First-principles data

beta-Si3N4, magnesium–carbon defect pair (Mg(Si)–C(Si)), charge -2, atom: Mg with 4 N at 1.94 to 2.02 Å, part of the defect | HSE06 ΔSCF on r2SCAN geometries (remark: such values missed their lab check, which had only other elements; the frozen core may make Mg's shifts 10 to 20% too large) | Mg 2p BE shift referenced to the magnesium-on-silicon defect with charge -2: 0.60 eV
MgO [Fm-3m], N on O's site, charge -1, atom: Mg with 1 N at 2.05 Å and 5 O at 2.14 to 2.15 Å, 2.1 Å from the defect | HSE06 ΔSCF on r2SCAN geometries (remark: such values missed their lab check, which had only other elements; the frozen core may make Mg's shifts 10 to 20% too large) | Mg 2p core-level binding energy shift from the defect-free crystal: -1.02 eV
InGaZnO4 [P2/m], tin–magnesium defect pair (Sn(In)–Mg(Zn)), Ga and Zn ordered in rows, charge +1, on the In site with 6 O at 2.17 to 2.23 Å, atom: Mg with 5 O at 1.96 to 2.19 Å, part of the defect | HSE06 ΔSCF on r2SCAN geometries (remark: such values missed their lab check, which had only other elements; the frozen core may make Mg's shifts 10 to 20% too large) | Mg 2p BE shift referenced to the magnesium-on-zinc defect with charge 0: 0.32 eV
beta-Ga2O3 [C2/m], Mg on Ga's site next to interstitial H, charge 0, on the Ga site with 6 O at 1.94 to 2.07 Å, atom: Mg with 6 O at 1.97 to 2.19 Å, part of the defect | r2SCAN ΔSCF (remark: such values missed their lab check, which had only other elements; the frozen core may make Mg's shifts 10 to 20% too large) | Mg 2p BE shift referenced to the magnesium-on-gallium defect with charge -1: 0.74 eV | initial-state contribution to the Mg 2p core-level shift relative to substitutional Mg on the Ga site in charge state -1: 0.70 eV | final-state component of the Mg 2p CLS (vs. Mg_Ga with q = -1): 0.04 eV
wurtzite GaN [P63mc], oxygen–magnesium defect pair (O(N)–Mg(Ga)), charge 0, atom: Mg with 3 N at 2.01 to 2.03 Å and 1 O at 2.05 Å, part of the defect | r2SCAN ΔSCF (remark: such values missed their lab check, which had only other elements; the frozen core may make Mg's shifts 10 to 20% too large) | Mg 2p BE shift referenced to the magnesium-on-gallium defect with charge -1: 0.95 eV | initial-state contribution to the Mg 2p core-level shift relative to substitutional Mg on the Ga site in charge state -1: 0.87 eV | final-state component of the Mg 2p CLS (vs. Mg_Ga with q = -1): 0.08 eV
monoclinic ZrO2 [P21/c], Mg on Zr's site, charge 0, atom: Mg with 7 O at 2.04 to 2.36 Å, part of the defect | PBEsol ΔSCF on r2SCAN geometries (remark: such values missed their lab check, which had only other elements; the frozen core may make Mg's shifts 10 to 20% too large) | Mg 2p BE shift referenced to the magnesium-on-zirconium defect with charge -2: 0.43 eV
w-AlN, vacancy–magnesium defect pair (v(N)–Mg(Al)), charge +2, atom: Mg with 3 N at 1.95 to 1.98 Å, part of the defect | PBEsol ΔSCF on r2SCAN geometries (remark: such values missed their lab check, which had only other elements; the frozen core may make Mg's shifts 10 to 20% too large) | Mg 2p BE shift referenced to the magnesium-on-aluminum defect with charge -1: 2.21 eV